DFT results

compound & symmetry & case & functional & remark & result \\
\hline
BiCuSF2 & Cmcm & (1 0 0) face, 7.7 Å thick film & DFT (PBEsol) & - & γ_surf 0.3 J/m² \\
Al3AuZr2 & R-3m & V_Au×, supercell of 48 atoms & HSE06 hybrid DFT & - & D(E) averaged from about 0.4 eV below to about 0.4 eV above E_F 0.584 states/eV per atom \\
LaZnRhGe2 & I-4m2 & - & SG4 & - & D(E) averaged from about 0.4 eV below to about 0.4 eV above E_F 0.544 states/eV per atom \\
V2PtTe6 & - & As_Te (next to 1 Pt and 2 V) in a sheet, substituted fraction x = 1/18 & r2SCAN meta-GGA & doubtful & total spin moment m_s of the cell 8.688 Bohr magnetons \\
Sc3Ni2Ga & P4/mmm & Mn substituting for Ni, 1 in 8 & r2SCAN meta-GGA & - & lattice parameter a 3.201 Å; unit cell dimension c 9.718 Å; avg. dopant–NN distance (8 neighbors) 2.731 Å; relative variation of the volume per atom -0.173 % \\
HfSe3 & P21/m & Pb_Se (site 2 of 3), substituted fraction x = 1/24 & HSE06 hybrid DFT & doubtful: it includes the strain energy of another functional's geometry & substitutional energy 0.6 eV \\
Zn3Hg4Te7 & Cm & V_Te× (site 2 of 7), 42-atom cell, chemical potentials of the pure elements & DFT (PBEsol) & - & formation enthalpy 1.8 eV \\
NiSrF4 & Cmc21 & (0 1 0) face, 7.2 Å thick film & HISS & not the ground state & electron affinity 1.6 eV \\
Ga2V4BC & Pm & - & r2SCAN meta-GGA & - & mean atomic volume 12 A^3/atom \\
HfNbN2 & P-6m2 & neutral N vacancy (next to 3 Hf and 3 Nb), 48-atom cell & r2SCAN meta-GGA & - & mean outward relaxation of the nearest neighbours around the defect -0.002 Å; displacement d_max of the most displaced host atom 0.053 Å \\
TaNb6 & I4/mmm & neutral Ta vacancy, 35-atom cell & HISS & - & D(E) averaged from about 0.4 eV below to about 0.4 eV above E_F 1.089 states/eV per atom \\
GdCo2B2C & I4/mmm & - & PBEsol+DMFT & - & largest long-lived d-shell local moment in the paramagnetic state 0.245 Bohr magnetons; largest unscreened (instantaneous) d-shell local moment 1.439 Bohr magnetons; quasiparticle mass renormalisation 1.417 \\
GaIrZr4 & I422 & - & r2SCAN+SOC & - & D(E) averaged from about 0.2 eV below to about 0.2 eV above E_F 0.873 states/eV per atom \\
RhZrMg2 & F-43m & - & rMGGAC & - & D(E) averaged from about 0.4 eV below to about 0.4 eV above E_F 0.820 states/eV per atom \\
Ba2BO3Br & P-3m1 & Al_B, substituted fraction x = 1/6 & HSE06 hybrid DFT & - & calculated widest band gap in the vicinity of the Fermi level 4.786 eV; calculated occupied-unoccupied gap 4.786 eV \\
BaPt4Si4 & I4/m & (100) surface, 16.9 Å film & r2SCAN meta-GGA & - & workfunction 4.2 eV \\
Sc2IrPt & P4/mmm & (110) surface, 9.1 Å film & HSE06 hybrid DFT & - & calculated E_gap 0.0 eV \\
Mg3BN3 & P4/mmm & Si_N (6-fold site), substituted fraction x = 1/24 & DFT-LDA & doubtful & total spin moment m_s of the cell 0.081 Bohr magnetons; highest spin moment of any atom 0.027 Bohr magnetons \\
Ba3Fe2SnO9 & P4/mmm & - & HSE06 hybrid DFT & - & D(E) averaged from about 0.4 eV below to about 0.4 eV above E_F 0.075 states/eV per atom; spin polarisation of the electronic states near the Fermi level 91.76 %; highest spin moment of any atom 3.713 Bohr magnetons \\
TaSn2TiSe5S3 & Pm & - & SOGGA & doubtful: it includes the strain energy of another functional's geometry & heat of formation -0.7 eV per atom \\
CaIrB & C2/m & (100) surface, 10.4 Å film & r2SCAN meta-GGA & - & D(E) averaged from about 0.2 eV below to about 0.2 eV above E_F 0.302 states/eV per atom \\
CaFe2BiO6 & R3 & Mn substituting for Fe (site 2 of 2), 12.5% Mn & r2SCAN meta-GGA & - & D(E) averaged from about 0.4 eV below to about 0.4 eV above E_F 0.140 states/eV per atom; spin polarisation of the electronic states near the Fermi level 44.20 %; total spin moment m_s of the cell 35 Bohr magnetons; highest spin moment of any atom 3.753 Bohr magnetons \\
Zr3MoRu2Si3 & Cm & Hf substituting for Zr (site 1 of 2), 1 in 9 & r2SCAN meta-GGA & - & substitutional energy 0.0 eV \\
CdBeGe2As4 & I-4 & - & DFT (PBEsol) & - & v_L (polycrystal) 4.751 km/s; transverse sound velocity v_t of the polycrystalline aggregate 2.697 km/s; Debye characteristic temperature from elastic data 317.4 K \\